First-principles data

Within BEEF-vdW, AgCoBa2N [P4/mmm] is found to have an electronic DOS in a window of about ±0.4 eV centered on the Fermi energy of 0.517 states/eV per atom.

Within r²SCAN, a (110) slab of NbLuO4 [C2/m] (thickness t = 11.3 Å) is found to have a calculated E_g (direct) of 4.184 eV.

Within SG4, a (001) slab of Au3Pd8 [C2/m] (thickness t = 9.7 Å) is found to have a workfunction of 4.79 eV.

Within GGA-PBEsol, a slab cut parallel to the (11-20) plane of Al3Pt2 (roughly 8 Å in thickness, outermost Al sites occupied by Ga) is found to have a workfunction of 4.81 eV.